Computed values

Within r2SCAN, RbCu₂VS₄ (Ama2) is found to have an average partial charge on rubidium by Bader partitioning of 0.86 e, an average partial charge on copper by Bader partitioning of 0.53 e, an average partial charge on vanadium by Bader partitioning of 1.53 e and an average partial charge on sulfur by Bader partitioning of -0.86 e.